First-principles data

With PBEsol, we obtain for the band of the Si-O stretch of OH bonded to Si (mixed with the bend of OH bonded to Si; motion of the slab's own bonds; one mode per cell) at the reacting site after the step O-HfCl3* + H → O-HfCl2* + HCl (earlier: HfCl4 binds at O-H and loses Cl as HCl) on OH-terminated α-cristobalite SiO₂(101) with 4.9 single Si-OH groups per nm² (supercell cross-section 1.6 nm²) (remark: not checked against measurements; the product may have lower forms; less sure, as it couples to atoms that were held) an integrated IR absorption intensity per cell, polarised along the surface normal of 33 km/mol.
Calculations on the band of the bend of GeH bonded to Ge and two Si (2 modes per cell) at the reacting site after the step SbH3(g) → SbH2* + H* (at the two atoms of one dimer (bare Ge and bare Ge)) on Si(001)-(2×1):H surface (termination intact outside the sites involved) (supercell cross-section 2.4 nm²) with r²SCAN+rVV10 (remark: not checked against measurements; the product may have lower forms) yield an integrated IR absorption intensity per cell, polarised along the surface normal of 0.5 km/mol.